DFT results

formula & space group & system & method & calculated energy gap [eV] \\
\hline
TiSi2O6 & C2 & -3.6% uniaxial strain along [010] & PBE0 & 6.67 \\
BiTaS2Se2 & Cm & +3% uniaxial strain along [010], other dimensions held & PBE+D3(BJ) & 0.00 \\